First-principles data

Boltzmann equation in r²SCAN+U run on rhombohedral MgNi3O8Zn (#160), temperature: 300 finished: average lattice thermal conductivity at 300 K (r2SCAN+U) = 18.21 W/mK, lattice thermal conductivity along the least conductive direction at 300 K (BTE, r2SCAN+U) = 16.66 W/mK, ratio of κ_ph along the most conductive direction to that along the least conductive (300 K, Boltzmann equation, r²SCAN+U) = 1.14, average phonon linewidth-to-frequency ratio at 300 K from the Boltzmann transport equation with r2SCAN+U = 0.93 %, wave-like tunneling fraction of the lattice thermal conductivity at 300 K from the Boltzmann transport equation with r2SCAN+U = 1.27 %
r²SCAN+rVV10 run on monoclinic Cu2Te3Zr (#12) finished: width of the spectral range with hyperbolic behavior = 0.00 eV, CIELAB chroma = 2, CIELAB lightness = 70, red–green coordinate a* = 0.00, CIE 1976 colour parameter b* = 2, flat-surface absorptance averaged over the solar spectrum = 61 %
r2SCAN run on CuZnGaSe3 (Cm), (010) surface finished: surface energy σ = 0.39 J/m^2
Meep, on r²SCAN+rVV10 run on monoclinic NbNi2Te3 (#11) finished: WGP ER (λ = 365 nm) = 24.0 dB, wire-grid polarizer transmittance at 365 nm = 65 %